Calculated properties

Formula, Space group, System, Theory, Remark, Result
Si6Ge5Sn, Pm, "neutral Ge vacancy (site 2 of 5), 24-atom cell", optB88-vdW, -, calculated gap between filled and empty levels 0.000 eV
barium lead tantalum oxide BaPbTa₁₅O₃₂, R3, -, HSE06, -, volume 13 Å³ per atom
Y₅PtZn₄ intermetallic, P4/mmm, "(110)-oriented surface, 7.5 Å thick film", PBEsol, -, surface energy 1.2 J/m²
copper mercury oxide Cu₂HgO₄, I4₁/amd, "neutral hydrogen interstitial (Hᵢ), 28-site supercell, all Δμ = 0 relative to the elemental phases", PBEsol, -, defect formation energy -1.1 eV
double perovskite Sr₂AlNbO₆, -, "nickel incorporated on the aluminum sublattice (Ni_Al), 1 out of 4", r2SCAN, doubtful, calculated widest gap near the Fermi level 0.918 eV; calculated gap between filled and empty levels 0.000 eV
CsGeBiBr₆(11-20), P312, 3.6 Å thick film, HSE06, -, calculated smallest direct gap 3.299 eV
BiTeS, C2/m, "(001) surface, 22.5 Å film", HSE06, -, ionization potential 4.8 eV
VFe2Pt2, -, "(001) film, about 8 Å thick ({110} on the underlying tetragonal axes), with Ir for the outermost Pt", PBEsol, doubtful, net moment 0.9 μB per atom
silver mercury bromide Ag₂HgBr₄, I-4, -, LDA, -, energy of formation -0.6 eV per atom
TiTa₅ intermetallic, P2₁/m, "(100)-oriented surface, 10.7 Å thick film", r2SCAN+D3(BJ), -, density of states within about 0.2 eV of the Fermi level 1.414 states/eV per atom
Sc6GeSe2S3, C2/m, "(010) surface, 11.2 Å film", HSE06, -, density of states within about 0.2 eV of the Fermi level 0.361 states/eV per atom
Ba4SbAs3, P1, -, PBEsol, -, calculated band gap 0.0 eV
SrZnB₂O₅, C2, "neutral boron self-interstitial (Bᵢ), supercell size: 27 atoms", TM, -, net spin moment of the cell 1 μB; largest spin moment on one atom 0.231 μB
Cd₅B₃O₉Cl, Cm, "neutral boron monovacancy (V_B) (site 1 of 2), supercell size: 36 atoms", WC, -, calculated widest gap near the Fermi level 0.832 eV; calculated gap between filled and empty levels 0.000 eV
Hf₂Zr₅C₃N₄, Cm, "neutral zirconium monovacancy (V_Zr) (site 1 of 5), supercell size: 42 atoms", HSE06, -, density of states within about 0.4 eV of the Fermi level 0.179 states/eV per atom
lead tin zinc telluride Pb₄SnZnTe₆, P1, "neutral lead antisite on the tellurium site (Pb_Te) (next to 6 Pb), 36-site supercell, all Δμ = 0 relative to the elemental phases", PET-MAD-S 1.6 (machine-learned potential), -, defect formation energy 2.1 eV